{"formula": "amorphous SiO2 with 4.1 OH per 100 Å² of surface", "case": "reaction HexSH → C6H13S* + H* (by S-H scission, opening one of the surface's Si-O bonds; HexSH = hexanethiol), 1.45 nm² supercell", "xc": "optB88-vdW//r2SCAN+rVV10", "remark": "not checked against measurements; one patch of a glass that a learned potential made; the slab has a lower form", "reaction energy from the separated reactants to the adsorbed products [eV]": -0.42}